* TiMo₆ (#69): PBEsol (remark: without LO-TO splitting) top zone-centre optical mode 262 cm⁻¹
* Ag₇Al (#69): GFN1-xTB (tight binding) (remark: without LO-TO splitting) top zone-centre optical mode 170 cm⁻¹
* InAlS₃ (#194): PET-MAD-S 1.6 (machine-learned potential) (remark: without LO-TO splitting) top zone-centre optical mode 455 cm⁻¹
* Sc₄RuCu₂Zn (#166): PBEsol (remark: without LO-TO splitting) top zone-centre optical mode 252 cm⁻¹
* Ir₇Ni₂ (#162): PBEsol (remark: without LO-TO splitting) top zone-centre optical mode 230 cm⁻¹
* XeF2 (I4/mmm), at 4 GPa: r2SCAN+D3(BJ) (remark: without LO-TO splitting) top zone-centre optical mode 501 cm⁻¹
* C26H16Se2 (P21/c): rVV10 (remark: without LO-TO splitting) top zone-centre optical mode 3112 cm⁻¹
* YCo₂Mg₃ (#191): PBEsol (remark: without LO-TO splitting) top zone-centre optical mode 449 cm⁻¹